Crystal; Space group; System; Functional; Remark; Hole mass (harmonic mean over directions) [m_e]
C6H6O7; P2_12_12_1, orthorhombic; at 2 GPa; DFT-LDA; doubtful; 7.620